Within PET-OMat-S (machine-learned potential), MoCu3RuNi3 [Pmm2] is found to have a bulk modulus of 186 GPa. Within PBEsol, AcZn2VN4 [I-42m] is found to have a bulk modulus of 145 GPa.